TiIrGe (Pnma), neutral Ge vacancy, 24-atom cell / r2SCAN+SOC / density of states N(E) averaged over approximately EF ± 0.4 eV 0.546 states/eV per atom
MgLa2GeO6 (R-3), neutral La vacancy, 30-atom cell, from the pure elements / SevenNet-l3i5 (machine-learned potential) / formation energy E_f 11.9 eV